Relaxed structures from a DFT study of the aqueous equilibrium [Sn(CH3N5)(OH)(H2O)2]⁺ ⇌ [Sn(CH2N5)(OH)(H2O)2] + H⁺; ligand, in any protonation state: 5-aminotetrazolate

They can include metastable forms and fragments. Learned potentials proposed many of the starting structures.

A dissolved species (1 C, 7 H, 5 N, 3 O and 1 Sn atoms, singlet), relaxed in B3LYP-D4 in a continuum of water:
17
pbc="F F F"
Sn 1.379 1.083 -1.578
N -1.816 -2.302 1.603
C -1.372 -1.164 0.984
N -0.269 -1.088 0.226
N -0.273 0.175 -0.215
N -1.306 0.827 0.239
N -2.029 0.017 1.003
H -2.453 -2.152 2.382
H -1.106 -3.007 1.785
O 2.322 1.548 0.214
O 2.096 -1.316 -1.066
O -0.203 3.006 -0.98
H 1.307 -1.61 -0.54
H 3.177 1.98 0.054
H -0.895 2.518 -0.472
H -0.652 3.347 -1.77
H 2.092 -1.861 -1.87

A dissolved species (1 C, 5 H, 5 N, 2 O and 1 Sn atoms, singlet), relaxed in B3LYP-D4 in a continuum of water:
14
pbc="F F F"
Sn -0.693 -2.212 -0.776
N 0.834 1.174 -0.565
C 0.442 0.68 0.606
N -0.115 -0.528 0.81
N -0.388 -0.63 2.129
N -0.037 0.43 2.746
N 0.487 1.27 1.82
H 0.835 0.505 -1.356
H 1.352 2.046 -0.604
O 0.49 -1.101 -2.123
O -2.259 -0.968 -1.387
H 0.844 2.19 2.079
H 1.316 -1.568 -2.325
H -3.11 -1.29 -1.053

A dissolved species (1 C, 5 H, 5 N, 2 O and 1 Sn atoms, singlet), relaxed in B3LYP-D4 in a continuum of water:
14
pbc="F F F"
Sn -1.728 -0.961 -1.866
N 2.039 0.532 1.973
C 1.066 -0.21 1.359
N 0.521 0.077 0.172
N -0.416 -0.873 0.017
N -0.442 -1.686 1.034
N 0.481 -1.299 1.908
H 2.615 1.099 1.357
H 2.57 0.043 2.69
O -3.001 0.297 -0.832
O -0.337 0.906 -2.2
H -3.868 0.353 -1.266
H 0.24 0.902 -1.384
H 0.262 0.818 -2.962

A dissolved species (1 C, 7 H, 5 N, 3 O and 1 Sn atoms, singlet), relaxed in B3LYP-D4 in a continuum of water:
17
pbc="F F F"
Sn -1.387 0.99 0.758
N 1.16 -0.031 -1.627
C 0.805 -1.005 -0.719
N -0.111 -0.816 0.248
N -0.216 -1.993 0.9
N 0.583 -2.842 0.338
N 1.245 -2.264 -0.686
H 1.96 -0.282 -2.205
H 1.254 0.894 -1.194
O 0.405 2.005 0.425
O -1.588 0.795 -1.81
O -0.442 0.079 2.977
H -1.808 1.653 -2.209
H 0.278 2.966 0.442
H -0.365 -0.881 2.81
H -1.077 0.162 3.707
H -0.695 0.57 -2.154

A dissolved species with 12 outer waters (1 C, 29 H, 5 N, 14 O and 1 Sn atoms, singlet), relaxed in B3LYP-D4 in a continuum of water:
50
pbc="F F F"
Sn -0.447 -2.629 -3.266
N -0.704 1.113 -3.019
C 0.112 0.513 -2.159
N 0.528 -0.77 -2.198
N 1.362 -0.952 -1.154
N 1.479 0.132 -0.491
N 0.726 1.072 -1.094
H -1.158 0.492 -3.704
H -1.121 2.007 -2.748
O -1.444 -1.184 -4.456
O -1.943 -2.387 -1.777
H 0.509 1.969 -0.584
H -1.226 -1.288 -5.395
H -2.215 -3.249 -1.423
O 2.653 -4.245 2.496
H 3.546 -4.192 2.124
H 2.673 -3.665 3.298
O 2.429 -2.535 4.648
H 1.961 -1.805 4.171
H 3.253 -2.141 4.969
O -3.746 1.352 -1.227
H -3.724 0.739 -2
H -3.111 2.074 -1.419
O 1.089 -0.696 3.072
H 0.94 -1.38 2.371
H 1.819 -0.141 2.718
O -2.192 -0.492 0.183
H -2.752 0.176 -0.275
H -2.018 -1.187 -0.5
O -0.05 3.071 0.559
H 0.789 3.406 0.96
H -0.387 2.382 1.192
O 0.759 -2.703 1.189
H 1.089 -2.354 0.342
H 1.467 -3.298 1.531
O -3.744 -0.747 -3.043
H -3.286 -1.381 -2.439
H -3.091 -0.736 -3.779
O -0.956 1.016 2.102
H -0.246 0.472 2.51
H -1.346 0.426 1.412
O -1.823 3.398 -1.565
H -2.096 4.309 -1.748
H -1.22 3.446 -0.789
O 2.408 3.652 1.643
H 2.674 2.709 1.758
H 2.388 4.021 2.539
O 2.954 0.935 1.778
H 2.557 0.616 0.932
H 3.884 0.661 1.753

A dissolved species with 12 outer waters (1 C, 31 H, 5 N, 15 O and 1 Sn atoms, singlet), relaxed in B3LYP-D4 in a continuum of water:
53
pbc="F F F"
Sn -2.279 1.185 -0.324
N 0.966 0.806 -2.087
C 0.445 -0.334 -1.564
N -0.714 -0.414 -0.876
N -0.894 -1.717 -0.594
N 0.101 -2.387 -1.076
N 0.962 -1.566 -1.696
H 1.967 0.776 -2.307
H 0.632 1.664 -1.642
O -0.688 2.572 -0.374
O -2.048 1.397 -2.927
O -1.513 0.892 1.971
H -2.479 2.251 -3.197
H -0.009 2.359 0.295
H -1.644 0.025 2.448
H -0.545 1.085 2.004
H -1.117 1.474 -3.195
O 3.618 -2.138 -1.711
H 2.631 -2 -1.817
H 3.865 -2.796 -2.379
O 3.179 -3.133 0.884
H 2.444 -3.775 0.757
H 3.419 -2.844 -0.026
O 0.775 -1.409 4.517
H 0.992 -0.574 4.959
H 1.17 -1.332 3.616
O -1.624 5.022 -0.032
H -1.224 4.104 -0.12
H -1.609 5.217 0.917
O -4.094 4.508 -1.031
H -4.438 3.745 -0.542
H -3.221 4.713 -0.603
O 3.935 0.504 -2.566
H 4.44 0.997 -1.902
H 3.951 -0.429 -2.251
O 1.157 1.454 1.622
H 1.439 0.507 1.662
H 1.648 1.904 2.325
O -3.29 3.722 -3.515
H -4.07 3.606 -4.078
H -3.643 4.013 -2.634
O 0.778 -4.563 0.532
H 0.525 -3.92 -0.178
H 0.753 -5.436 0.112
O 1.508 -1.238 1.869
H 2.177 -1.88 1.508
H 0.654 -1.561 1.542
O -1.804 -3.394 1.492
H -1.678 -2.762 0.746
H -1.007 -3.955 1.436
O -1.793 -1.38 3.388
H -0.933 -1.41 3.866
H -1.772 -2.153 2.775

A dissolved species with 12 outer waters (1 C, 33 H, 5 N, 16 O and 1 Sn atoms, singlet), relaxed in B3LYP-D4 in a continuum of water:
56
pbc="F F F"
Sn -1.607 1.232 -1.255
N 2.06 1.348 -1.231
C 1.524 0.204 -1.739
N 0.199 -0.009 -1.883
N 0.074 -1.215 -2.465
N 1.25 -1.705 -2.665
N 2.192 -0.85 -2.228
H 3.059 1.312 -1.004
H 1.458 1.8 -0.532
O -0.345 2.028 0.225
O -0.021 2.867 -2.842
O -1.892 -0.674 0.165
H -0.202 3.788 -2.599
H -0.647 2.938 0.423
H -1.019 -1.056 0.488
H -2.384 -0.376 0.972
H 0.886 2.701 -2.519
O -3.92 2.865 1.155
H -3.681 2.022 1.611
H -4.66 3.227 1.666
O 0.939 -0.794 3.545
H 0.416 0.031 3.371
H 0.428 -1.283 4.207
O 0.448 -1.627 0.946
H 0.678 -2.574 0.792
H 0.651 -1.44 1.891
O 4.918 -1.187 -2.127
H 3.926 -1.118 -2.231
H 5.275 -1.105 -3.024
O -0.531 1.35 2.805
H -0.511 2.241 3.226
H -0.407 1.533 1.828
O 1.191 -4.235 0.461
H 0.563 -4.882 0.815
H 1.179 -4.378 -0.521
O -1.662 4.391 1.156
H -2.53 3.91 1.146
H -1.829 5.253 0.748
O 5.015 1.147 -0.658
H 5.089 0.33 -1.21
H 5.521 1.819 -1.138
O 1.097 -4.528 -2.263
H 0.128 -4.7 -2.329
H 1.209 -3.587 -2.531
O -3.03 0.53 2.322
H -2.14 0.821 2.664
H -3.484 0.096 3.06
O -0.576 3.996 3.645
H -1.235 4.2 4.325
H -0.998 4.258 2.791
O -2.438 -2.38 -2.073
H -2.528 -1.969 -1.19
H -1.569 -2.017 -2.372
O -1.654 -4.993 -2.258
H -1.863 -5.476 -1.445
H -2.007 -4.078 -2.113
